hydroxyl-terminated wurtzite ZnO(0001) with bridging OH at a surface density of 5.6 nm⁻², surface O atom (bonded to Zn, and to Si of the adsorbate; accepting an H bond from O; 0.6 Å above the adsorbate-free surface's top heavy atom) beside reacted SiH4 (split into SiH3 (on O) and H (on Zn)), coverage 0.92 × 10¹⁴ cm⁻² by r²SCAN ΔSCF on r²SCAN+rVV10 geometries (remark: its lab check passed, but had no case like this; the slab has an unscreened polarization field; other products may be lower) → core-hole screening contribution to the O 1s BE shift relative to the substrate signal 0.97 eV